Simulation summary

## crystalline Ti3YN4/a-HfO2 interface, with 2 O/nm² at the interface
DFT (r2SCAN) results
remark: a learned potential made the glass; this method failed its lab check
effective work function (EWF): 4.186 eV

## AgInS2(110) (I-42d) grown on CdSiAs2(110) (I-42d)
r2SCAN+rVV10 results
reversible work per unit area to separate the interface into two free surfaces: 1.36 J/m²
minimum distance across the interface: 2.19 Å
interface dipole: 0.28 eV

## YSi2(10-11) (P6/mmm) on SbI3(10-11) (R-3)
r2SCAN+rVV10 with HSE06 band edges results
remark: this method failed a lab check: a barrier's change between two metals on one substrate
n-type Schottky barrier height: 0.71 eV
p-type Schottky barrier height: 1.47 eV

## K-ended cubic perovskite-structured KMgF3(001)/Ni(111) interface
r2SCAN+rVV10 with HSE06 band edges results
n-type Schottky barrier height: 5.43 eV

## YF3(010) (Pnma) grown on TaN(100) (Fm-3m)
r2SCAN+rVV10 results
remark: this method missed its lab check
clamped-ion relative permittivity of the film in the thickness direction: 2.59

## Ba3V/a-HfO2 interface
r2SCAN with HSE06 band edges results
remark: a learned potential made the glass; doubtful
p-type Schottky barrier height: 4.628 eV

## P21/c As2Se3(010) on F-43m HoNiSb(110)
r2SCAN+rVV10 results
work per unit area to separate the interface into two free surfaces: 1.23 J/m²
minimum interfacial distance: 2.34 Å
interface dipole: 0.94 eV

## Fe3Zr on amorphous ZrO2
r2SCAN with HSE06 band edges results
remark: a learned potential made the glass; doubtful
p-type Schottky barrier height: 4.123 eV

## TiIr3(110) (Pm-3m) grown on BAs(110) (F-43m)
r2SCAN+rVV10 results
remark: this method failed a lab check: work of separation
work per unit area to separate the interface into two free surfaces: 4.03 J/m²

## Fm-3m LuS(100) on Fd-3m TiW(110) [bcc (110)]
r2SCAN+rVV10 results
work per unit area to separate the interface into two free surfaces: 2.30 J/m²
minimum interfacial distance: 2.51 Å
interfacial contact potential: -2.12 eV

## Ba2ZnO3(001) (C2/c)/Ge(100) (Fd-3m) interface
r2SCAN+rVV10 with HSE06 band edges results
VBM of Ba2ZnO3 relative to Ge: -2.99 eV
CBM of Ba2ZnO3 relative to Ge: 0.81 eV

## CdS0.5Se0.5/AlAs0.1875P0.25Sb0.5625 on InP(110)
HSE06 with spin–orbit coupling results
remark: this method failed a lab check: barrier for electrons
CBM of AlAs0.1875P0.25Sb0.5625 relative to CdS0.5Se0.5: 0.928 eV